{"compound": "FeRu3P4 (iron ruthenium phosphide)", "space_group": "C2", "method": "PET-OMat-S (machine-learned potential)", "E_form [eV per atom]": -0.32}
{"compound": "MgAg4Al2 intermetallic", "space_group": "R-3m", "system": "(0001) face, 13.9 Å film", "method": "DFT (r2SCAN)", "remark": "doubtful", "E_vac − EF [eV]": 3.85}
{"compound": "Sr3Cu2Sn4 intermetallic", "space_group": "C2/m", "system": "(110) face, 8.5 Å film", "method": "BEEF-vdW", "DOS within ~0.2 eV of EF [states/eV per atom]": 0.673}
{"compound": "Sr2PdCu4Sb3", "space_group": "C222", "system": "Bi substituting for Sb (4-fold site), 1 in 9", "method": "DFT (LDA)", "DOS within ~0.4 eV of EF [states/eV per atom]": 0.291}